First-principles data

When the gas-phase dissociative electron attachment e⁻ + RuMeCl2 → RuMeCl + Cl⁻ is calculated with PBE0-D3(BJ)//ωB97X-D3(BJ) (remark: not checked against measurements; a ground state's spin is unsure), the thermodynamic threshold (T = 0 K) is 0.15 eV. We ran r2SCAN-D4//ωB97X-D3(BJ) on the gas-phase dissociative electron attachment e⁻ + Ru(acac)2 → Ru(acac)⁻ + acac (acac: acetylacetonato) (remark: not checked against measurements) and found that its thermodynamic threshold (T = 0 K) is 3.94 eV. We ran ωB97M-V//ωB97X-D3(BJ) on electron-impact cracking of AlH(NH2) gas to AlH⁺ + NH2 + 2e⁻ (remark: not checked against measurements) and found that its thermodynamic threshold (T = 0 K) is 11.12 eV. When electron-impact ion-pair formation from gas-phase CHF2Br giving CHF2⁺ and Br⁻ is calculated with r2SCAN-D4//ωB97X-D3(BJ) (remark: not checked against measurements), the thermodynamic threshold (T = 0 K) is 8.39 eV. When the gas-phase ion-pair formation e⁻ + SnCl3I → SnCl2I⁺ + Cl⁻ + e⁻ is calculated with ωB97M-V//ωB97X-D3(BJ) (remark: not checked against measurements), the thermodynamic threshold (T = 0 K) is 8.21 eV. When the gas-phase dissociative ionization e⁻ + SiMe3(dmp) → SiMe2(dmp) + CH3⁺ + 2 e⁻ (dmp: 3-dimethylaminopropyl) is calculated with B2GP-PLYP-D3(BJ)//ωB97X-D3(BJ) (remark: not checked against measurements), the thermodynamic threshold (T = 0 K) is 13.58 eV. We ran r2SCAN-D4//ωB97X-D3(BJ) on the gas-phase dissociative ionization e⁻ + CF3CH=CHCF3 → CF3CHCH + CF3⁺ + 2 e⁻ (parent molecule: (E)-1,1,1,4,4,4-hexafluoro-2-butene) and found that its thermodynamic threshold (T = 0 K) is 13.41 eV. We ran ωB97M-V//ωB97X-D3(BJ) on the gas-phase dissociative electron attachment e⁻ + AsH2(OEt) → AsH(OEt)⁻ + H (remark: not checked against measurements) and found that its thermodynamic threshold (T = 0 K) is 1.92 eV. We ran ωB97M-V//ωB97X-D3(BJ) on the dipolar dissociation (DD) of an isolated HSCH2CH2SH molecule by electron impact to give SH⁻ and isomerized CH2CH2SH⁺ (parent molecule: 1,2-ethanedithiol) (remark: not checked against measurements) and found that its thermodynamic threshold (T = 0 K) is 7.52 eV. When the gas-phase electron-impact dissociative ionization e + MoOF → MoO⁺ + F + 2e is calculated with PBE0-D3(BJ)//ωB97X-D3(BJ) (remark: not checked against measurements; a ground state's spin is unsure), the thermodynamic threshold (T = 0 K) is 13.48 eV. When the gas-phase dissociative electron attachment e⁻ + GaMe2(acac) → GaMe2 + acac⁻ (acac: acetylacetonato) is calculated with PBE0-D3(BJ)//ωB97X-D3(BJ) (remark: not checked against measurements), the thermodynamic threshold (T = 0 K) is 1.89 eV. When the gas-phase dissociative ionization e⁻ + Nb(NtBu)F2 → Nb(NtBu)F⁺ + F + 2 e⁻ is calculated with r2SCAN-D4//ωB97X-D3(BJ) (remark: not checked against measurements), the thermodynamic threshold (T = 0 K) is 13.23 eV. We ran PBE0-D3(BJ)//ωB97X-D3(BJ) on the gas-phase dissociative ionization e⁻ + AlHCl2 → AlCl2⁺ + H + 2 e⁻ (remark: not checked against measurements) and found that its thermodynamic threshold (T = 0 K) is 11.29 eV. When the gas-phase dissociative ionization e⁻ + ZnMe(Me-amd) → Zn(Me-amd)⁺ + CH3 + 2 e⁻ (Me-amd: N,N'-dimethylacetamidinato) is calculated with B2GP-PLYP-D3(BJ)//ωB97X-D3(BJ) (remark: not checked against measurements), the thermodynamic threshold (T = 0 K) is 9.58 eV. We ran PBE0-D3(BJ)//ωB97X-D3(BJ) on the gas-phase ion-pair formation e⁻ + SiHFClI → SiHFI⁺ + Cl⁻ + e⁻ (remark: not checked against measurements) and found that its thermodynamic threshold (T = 0 K) is 8.94 eV. We ran PBE0-D3(BJ)//ωB97X-D3(BJ) on the gas-phase dissociative ionization e⁻ + Mo(C6H6)(CO) → Mo(C6H6) + CO⁺ + 2 e⁻ (remark: not checked against measurements) and found that its thermodynamic threshold (T = 0 K) is 16.16 eV. We ran ωB97M-V//ωB97X-D3(BJ) on the gas-phase ion-pair formation e⁻ + PtMe3(OH) → PtMe2(OH)⁻ + CH3⁺ + e⁻ (remark: not checked against measurements) and found that its thermodynamic threshold (T = 0 K) is 9.56 eV. When the gas-phase ion-pair formation e⁻ + BHCl → BH⁺ + Cl⁻ + e⁻ is calculated with PBE0-D3(BJ)//ωB97X-D3(BJ) (remark: not checked against measurements), the thermodynamic threshold (T = 0 K) is 10.78 eV. We ran B2GP-PLYP-D3(BJ)//ωB97X-D3(BJ) on the gas-phase dissociative ionization e⁻ + BMe2(SiCl3) → BMe2 + SiCl3⁺ + 2 e⁻ (remark: not checked against measurements) and found that its thermodynamic threshold (T = 0 K) is 11.61 eV. When the gas-phase dissociative electron attachment e⁻ + Pt(CO)3(NH3) → Pt(CO)2(NH3)⁻ (as loosely held pieces) + CO is calculated with r2SCAN-D4//ωB97X-D3(BJ) (remark: not checked against measurements), the thermodynamic threshold (T = 0 K) is 0.09 eV. We ran CCSD(T)//ωB97X-D3(BJ) on the gas-phase dissociative electron attachment e⁻ + PH2(OH) → PH(OH) + H⁻ (remark: not checked against measurements) and found that its thermodynamic threshold (T = 0 K) is 2.53 eV. When dissociative attachment (e + CoH → Co + H⁻, gas phase) is calculated with B2GP-PLYP-D3(BJ)//ωB97X-D3(BJ) (remark: not checked against measurements; spin-contaminated; an electronic state is unsure), the thermodynamic threshold (T = 0 K) is 1.34 eV. We ran ωB97M-V//ωB97X-D3(BJ) on the gas-phase dissociative ionization e⁻ + PH2(OSiMe3) → PH2⁺ + OSiMe3 + 2 e⁻ (remark: not checked against measurements) and found that its thermodynamic threshold (T = 0 K) is 13.67 eV. When the gas-phase dissociative ionization e⁻ + n-C3F7I → CF2ICF2 + CF3⁺ + 2 e⁻ (parent molecule: heptafluoro-1-iodopropane) is calculated with PBE0-D3(BJ)//ωB97X-D3(BJ), the thermodynamic threshold (T = 0 K) is 12.64 eV. We ran ωB97M-V//ωB97X-D3(BJ) on dissociative electron attachment to gas-phase CHBrI yielding CHBr⁻ + I (remark: not checked against measurements) and found that its thermodynamic threshold (T = 0 K) is 0.88 eV. We ran PBE0-D3(BJ)//ωB97X-D3(BJ) on the gas-phase dissociative ionization e⁻ + CrMe → Cr⁺ + CH3 + 2 e⁻ (remark: not checked against measurements) and found that its thermodynamic threshold (T = 0 K) is 8.93 eV. When the gas-phase ion-pair formation e⁻ + TeHF → TeH⁺ + F⁻ + e⁻ is calculated with PBE0-D3(BJ)//ωB97X-D3(BJ) (remark: not checked against measurements), the thermodynamic threshold (T = 0 K) is 9.12 eV. When the gas-phase ion-pair formation e⁻ + OsOCl4 → OsOCl3⁺ + Cl⁻ + e⁻ is calculated with PBE0-D3(BJ)//ωB97X-D3(BJ) (remark: not checked against measurements), the thermodynamic threshold (T = 0 K) is 7.97 eV. We ran r2SCAN-D4//ωB97X-D3(BJ) on the gas-phase dissociative electron attachment e⁻ + InH2Br → InHBr⁻ + H (remark: not checked against measurements) and found that its thermodynamic threshold (T = 0 K) is 0.64 eV. When the gas-phase dissociative ionization e⁻ + InF3(SMe2) → InF2(SMe2) + F⁺ + 2 e⁻ is calculated with B2GP-PLYP-D3(BJ)//ωB97X-D3(BJ) (remark: not checked against measurements), the thermodynamic threshold (T = 0 K) is 22.05 eV. When the gas-phase dissociative ionization e⁻ + RuEt(CO) → Ru(CO)⁺ + C2H5 + 2 e⁻ is calculated with r2SCAN-D4//ωB97X-D3(BJ) (remark: not checked against measurements), the thermodynamic threshold (T = 0 K) is 10.16 eV. When F atom elimination upon electron attachment to isolated SnF4(PH3) yielding SnF3(PH3)⁻ as fragments held weakly together is calculated with r2SCAN-D4//ωB97X-D3(BJ) (remark: not checked against measurements), the thermodynamic threshold (T = 0 K) is 0.88 eV.